Calculated properties

According to DFT (PBEsol), NbO4Yb (I4_1/amd) has a volume of 13.8 Å³/atom.
According to AM05, Ge3Si5W4 (Cm) (+1.2% biaxial strain in the (010) plane) has a volume of 14.2 Å³/atom.
At the DFT (r2SCAN) level, AsIn4PSb2 (I-42m) shows a volume of 31.0 Å³/atom.
According to vdW-DF2, YFe2 (Fd-3m) (remark: doubtful) has a volume of 17.2 Å³/atom.
According to r²SCAN+rVV10, C4H6N4O3Se2 (P-1) (at 1 GPa) has a volume of 10.4 Å³/atom.
According to hybrid DFT (HSE06), Ag5Sc (C2/m) (-1% biaxial strain in the (010) plane) has a volume of 18.2 Å³/atom.
At the PET-OMat-S (machine-learned potential) level, N2OZr2 (I4/mmm) (+2% biaxial strain in the (100) plane) shows a volume of 18.1 Å³/atom.
According to DFT (r2SCAN), Ge3Ta3W (R3m) has a volume of 16.7 Å³/atom.